DFT results

Cleavage on the (311) plane of Si [Fd-3m] (cut between atomic planes 0.41 Å apart) was studied in r²SCAN, where its density of broken bonds equals 12.2 per nm² and its longitudinal elastic stiffness along the plane's normal equals 187 GPa.

An O atom (in a molecule with no bond to the surface; bonded to C and Hf; accepting an H bond from O) of intact adsorbed Hf(MeCp)2Me(OMe) on OH-terminated α-cristobalite SiO2(101) bearing 4.9 single Si–OH groups per square nanometer (adsorbed at an areal density of 0.61/nm²) was studied in PBEsol ΔSCF on r2SCAN+rVV10 geometries (remark: not checked against measurements), where its core-level O 1s binding-energy shift (relative to O bonded to C and Hf in gaseous Hf(MeCp)2Me(OMe)) equals 0.35 eV.

The reaction O(surface) + H2S(g) → S(surface) + H2O(g) on previously adsorbate-free noncrystalline InGaZnO4 surface in which 3.4 oxygen atoms per nm² have been exchanged for sulfur (in-plane supercell area: 1.16 nm2) was studied in RPBE//r2SCAN+rVV10 (remark: not checked against measurements; one patch of a glass that a learned potential made), where its mean reaction energy (from zero up to this coverage) equals -1.11 eV and its mean reaction energy (from 1.7 per nm² up to this coverage) equals -0.93 eV.

Within HSE06 on r2SCAN+rVV10 geometries, a vacuum-separated HfO2 (001) slab containing 6 cation planes and constructed from the tetragonal structure (space group P42/nmc) (Miller indices referred to a 3.6 × 3.6 × 5.2 Å cell, 2 HCl adsorbed per 25 Å² surface cell on each side) (remark: not checked against measurements; sensitive to the arrangement of H) is found to have a magnitude of the difference between its faces' vacuum levels of 0.01 eV and a change in ionisation energy from the bare film (from the bulk band edge, mean of both faces) of 0.92 eV.

gaseous Mo(NtBu)(OH)⁺ (triplet, cation of: (tert-butylimido)(hydroxo)molybdenum) was studied in ωB97X-D3(BJ), where its Hirshfeld charge on the Mo atom equals 0.97 e, its Hirshfeld charge on the tert-butylimido ligand equals 0.12 e, its Hirshfeld charge on the hydroxo ligand equals -0.09 e, its Hirshfeld spin population on the Mo atom equals 2.01, its Hirshfeld spin population on the tert-butylimido ligand equals -0.11 and its Hirshfeld spin population on the hydroxo ligand equals 0.10.

Within harmonic transition-state theory on r2SCAN+rVV10//rev-vdW-DF2, the dissociation step *CH2C(C)CH → *CH2CC + *CH on the (0001) facet of Ru (remark: the same calculation in rev-vdW-DF2 missed its lab check on barriers) is found to have a log10 of the forward rate constant in s⁻¹ (200 °C) of 5.0, a log10 of the forward rate constant in s⁻¹ (300 °C) of 6.5, a log10 of the forward rate constant in s⁻¹ (400 °C) of 7.6 and a log10 of the backward rate constant in s⁻¹ (300 °C, per site at unit coverages) of -0.2.

Within ωB97M(2)//PBE0-D3(BJ), the gas-phase reaction Al(CH2CHCH2)(CH3)2 → Al(CH3) + CH3CH2CHCH2 (remark: not checked against measurements) is found to have a reaction enthalpy at 298 K of 155.2 kJ/mol.

C interstitial at the asymmetric Σ33 (-2 -13 5)/(-3 -3 2) grain boundary in bcc Mo (misorientation angle 33.6°) (rank 24 among 76 sites, lowest MLIP energy first, solute density 0.72 nm⁻²) was studied in LAK + Landauer transport (remark: the same calculation in r2SCAN missed its lab check on pure metals' clean boundaries), where its specific resistance added to the clean boundary's equals 0.079 fΩ m², its specific resistance equals 0.965 fΩ m², its mean electron reflection probability (incident from the (-2 -13 5) grain) equals 53.3 %, its mean electron reflection probability (incident from the (-3 -3 2) grain) equals 52.9 % and its Landauer conductance per area equals 0.5500 ×10¹⁵ S/m².